At the r2SCAN+rVV10 level, Li₄I₂BrCl (No. 82) shows a net spin moment of 0.00 μB/atom.

At the HSE06 level, Ca₂NBr (No. 166) shows a net spin moment of 0.00 μB/atom.

At the r²SCAN level, YPt₄Cd (No. 216) shows a net spin moment of 0.00 μB/atom.

At the r²SCAN level, MnMoN₂ (No. 57) shows a net spin moment of 0.00 μB/atom.

According to r²SCAN, CuFeO₂F (No. 62) has a net spin moment of 0.80 μB/atom.

At the r²SCAN level, Na₃Fe₂S₄ (No. 2) shows a net spin moment of 0.00 μB/atom.

According to r2SCAN+U, Li₄TiF₇ (No. 44) (remark: the magnetic order is undecided) has a net spin moment of 0.08 μB/atom.

According to r²SCAN, Na₂InGa (No. 216) has a net spin moment of 0.00 μB/atom.